Computed values

Crystal  Space group  Case  Method  Remark  Result
alpha-Si3N4  P31c  Cd_Si defect, at the 6c position, 4 × N at ⟨d⟩ = 1.73 Å  DD-RSH-CAM  this charge state isn't settled  d_min(Cd–N), q = +4 2.22 Å; Δr(Cd) from the lattice site, q = +4 2.81 Å; d_min(Cd–N), q = +3 2.27 Å; Δr(Cd) from the lattice site, q = +3 2.75 Å; d_min(Cd–N), q = +2 2.21 Å; Δr(Cd) from the lattice site, q = +2 2.57 Å
isolated Si⁰–Ca⁰ atom pair  -  lowest electronic state identified  scalar-relativistic r2SCAN  -  E(next) − E(lowest) for the electron configurations found at R = 0.9 Å 0.73 eV; E(next) − E(lowest) for the electron configurations found at R = 1 Å 0.63 eV; E(next) − E(lowest) for the electron configurations found at R = 1.8 Å 0.43 eV; E(next) − E(lowest) for the electron configurations found at R = 2 Å 0.33 eV; E(next) − E(lowest) for the electron configurations found at R = 2.2 Å 0.05 eV; E(next) − E(lowest) for the electron configurations found at R = 2.4 Å 0.31 eV
bare TiN(100) surface  -  reaction C4H9S* + H2O → BuSH + OH* at a full inhibitor layer of butanethiol (bound by BuSH → C4H9S* + ½ H2; 5.6 per nm²), 1.78 nm² of surface per supercell  r2SCAN+rVV10  this method missed its lab check on layers' densities and losses; includes a rearrangement of the surface  barrier height measured from the adsorbed state 0.11 eV
amorphous In-Ga-Zn-O (In:Ga:Zn = 3:1:2)  -  In atom (bonded to 5 O; 2.89 Å from the defect) at interstitial H (charge -1; as a hydroxyl; nearest metals Ga at 2.4 Å, In at 2.6 Å, Zn at 2.7 Å, In at 2.7 Å and In at 2.9 Å)  DFT-r2SCAN  such values missed their lab check, which had only other elements; a learned potential made the glass; metals trap two of the electrons, and in HSE06 such forms are almost never as stable as charge +1; includes a lasting rearrangement of the glass  ¹¹⁵In quadrupolar coupling constant C_Q -206 MHz; EFG asymmetry parameter η 0.83
(2×2)-O_hcp/Ru(0001) at θ_O = 0.25  -  C atom (bonded to 3 C and Ru; one of 2 alike) of intact adsorbed Ru(EtCp)2, adsorbate coverage of 0.99 per nm²  r2SCAN ΔSCF on r2SCAN+rVV10 geometries  not checked against measurements; the hole is probably overscreened in this small cell  core-level C 1s binding-energy shift (relative to C bonded to 3 C and Ru in gaseous Ru(EtCp)2, after adding the adsorbate-free surface's work function) 0.00 eV; final-state (screening) part of the C 1s shift (relative to C bonded to 3 C and Ru in gaseous Ru(EtCp)2, after adding the adsorbate-free surface's work function) -1.40 eV
loss of one O atom from adsorbed WOI2 to the surface, forming WI2* and O*, on Si-terminated WSi2(112) in the tetragonal phase  -  -  harmonic transition-state theory on rev-vdW-DF2  this method missed its lab check on barriers; the surface itself rearranges; the saddle has no imaginary mode on a rigid slab; the barrier may be too low, as DFT didn't follow the whole path  log10(k1/s⁻¹), forward step, T = 200 °C 6.8; log10(k1/s⁻¹), forward step, T = 300 °C 7.9; log10(k1/s⁻¹), forward step, T = 400 °C 8.6; log10 of the reverse reaction rate per site in s⁻¹ at unit coverages and 300 °C 3.7
wurtzite Al0.67Sc0.33N with 16.7% La on the cation sublattice  -  (0001) film, in-plane biaxial strain +3%, a single quasi-random Al24Sc16La8N48 configuration, best (lowest) unconstrained path found for reversing P in 48 f.u.  r2SCAN+rVV10  -  volume per cation at the transition state 26.77 Å³; c/a ratio in the transition-state geometry 1.419; calculated bandgap (at the transition state) 2.33 eV
isolated Sb⁰–I⁰ atom pair  -  lowest potential curve found, separated-atom asymptote set to zero  scalar-relativistic MP2  not checked against measurements  V(r = 1.4 Å) 63.26 eV; V(r = 1.5 Å) 43.22 eV; V(r = 1.6 Å) 29.21 eV; V(r = 1.8 Å) 12.30 eV; V(r = 2 Å) 3.946 eV; V(r = 2.2 Å) 0.013 eV
conversion of adsorbed Cu(acac)2 and adsorbed O to adsorbed Cu(CH3C(O)CHC(CH2)O)(acac) and adsorbed OH on Cu(111)  -  acac: acetylacetonate  harmonic transition-state theory on optB88-vdW//rev-vdW-DF2  the same calculation in rev-vdW-DF2 missed its lab check on barriers; the barrier may be too low, as DFT didn't follow the whole path; a lower minimum lies just before the saddle  log10 of the site-normalized forward rate constant in s⁻¹ at unit coverages, 200 °C 8.5; log10 of the site-normalized forward rate constant in s⁻¹ at unit coverages, 300 °C 9.1; log10 of the site-normalized forward rate constant in s⁻¹ at unit coverages, 400 °C 9.5
hydroxylated bixbyite-type In2O3(111) (3.4 bridging OH nm⁻²)  -  band of the bend of OH bonded to two In (3 modes per cell), computational cell 1.8 nm² in area  DFT-PBEsol  not checked against measurements  infrared intensity per cell for polarization perpendicular to the surface 0.5 km/mol
F on O's site in amorphous In-Ga-Zn oxide (In:Ga:Zn = 2:1:2)  -  mean over sites, Fermi level at the conduction band minimum, against ½F2 and ½O2  DFT-HSE06  a learned potential made the glass; not checked against measurements; some sites trap no further electrons; some of its traps are shallow in r2SCAN, and may ionise in a larger cell  defect formation energy, q = -1 0.82 eV
the gas-phase reaction GeH3(SiH3) → GeH2 + SiH4  -  -  transition-state theory on r2SCAN-D4//PBE0-D3(BJ)  not checked against measurements; the saddle lies below the separated products  log10 of the high-pressure-limit rate constant in s⁻¹ at 200 °C -3.2; log10 of the high-pressure-limit rate constant in s⁻¹ at 300 °C 0.2; log10 of the high-pressure-limit rate constant in s⁻¹ at 400 °C 2.5
the reaction SiHOH* → OH* + SiH* on Mo/Si-terminated tetragonal MoSi2(110)  -  -  rev-vdW-DF2  -  O–Si distance in the transition state, breaking bond 2.33 Å; TS imaginary mode frequency with a frozen slab (absolute value) 192 1/cm; Bader charge on the adsorbate in the transition state (net) -0.67 e; zero-point energy correction to the forward activation energy -0.01 eV
gaseous Ta(OEt)3  -  name: triethoxotantalum  ωB97X-D3(BJ)  -  zero-point energy 5.757 eV
amorphous In-Ga-Zn-O (In:Ga:Zn = 1:3:2)  -  Ga atom (neighbours O at 1.82, 1.82 and 1.83 Å; nearest metal Zn at 2.84 Å; 1.92 Å from the defect) with the most spin in its sphere at an O vacancy (charge +1; the missing O was bonded to 2 Ga and 1 Zn; nearest metals Ga at 1.8 Å, Ga at 1.9 Å, Zn at 2.7 Å, Ga at 3.5 Å and Zn at 3.6 Å)  LAK on r2SCAN geometries  a learned potential made the glass; this form is never the stable one in HSE06  s-projected atomic spin population (PAW sphere) 0.050 electrons; atomic p spin population (PAW sphere) 0.073 electrons; on-site d spin population (PAW sphere) 0.010 electrons
Si(GeH3)2(SiH3)-H + OH⁻ (aqueous Si-H cleavage, SiGe cluster model)  -  plus 3 explicit H2O, etchant conc. 1 M, proceeding associatively  LC-ωPBE-D3(BJ)/SMD//B3LYP-D4  this method missed its lab check; the change with temperature is unreliable  log10 of the pseudo-first-order Eyring rate constant per bond in s⁻¹ at 80 °C and 1 mol/L etchant -1.8